Calculations on HI* → H* + I* on CO-precovered Rh(111) (9.9 CO/nm²) (cell cross-section 1.01 nm^2) with RPBE//rev-vdW-DF2 yield a reverse activation barrier from the separately adsorbed products of 1.61 eV.